Calculated properties

We ran r2SCAN+rVV10 with HSE06 band edges on V2MoO8 (010) on a CsPbCl3 (110) substrate (remark: this method missed its lab check) and found that its band offset CBM(V2MoO8) − CBM(CsPbCl3) is -2.30 eV.
We ran r2SCAN shifted to the HSE06 gap on K2Na2IrO4 (P21/c) and found that its direct absorption onset at α = 10 μm⁻¹ is 3.01 eV.
When Co2Zn (I4/mmm) is calculated with r2SCAN with spin–orbit coupling, the μ_orb of Co (spins ∥ c) is 0.077 μ_B.
When Cr (100) on a B4C (010) substrate is calculated with r2SCAN+rVV10 with HSE06 band edges (remark: this method failed a lab check: a barrier's change between two metals on one substrate), the n-type Schottky barrier is 2.12 eV and the p-type Schottky barrier is 1.66 eV.
When V on Zr's site in Ca2Zr3O8 (C2/m) (site 4h at 0 0.26 0.5) is calculated with r2SCAN with HSE06 band edges, the (+/0) charge transition level above the VBM is 2.88 eV, the (+/0) charge transition level below the CBM is 2.51 eV, the (0/-) charge transition level above the VBM is 3.70 eV, the (0/-) charge transition level below the CBM is 1.70 eV, the (-/2-) charge transition level above the VBM is 4.67 eV and the (-/2-) charge transition level below the CBM is 0.73 eV.
We ran r2SCAN+rVV10 shifted to the HSE06 gap on LiAg2IBr6 (P1) and found that its optical absorption coefficient for vertical transitions at a wavelength of 589 nm is 33 per μm.
We ran r2SCAN on LiMg4Os2H13 (P63/mmc) and found that its electric field gradient Vzz at Os is 0.085 ×10²¹ V/m² and its ηQ(Os) is 0.00.
When Pd4Au3 (Immm) is calculated with r2SCAN, the bandwidth of hyperbolic dispersion is 0.00 eV.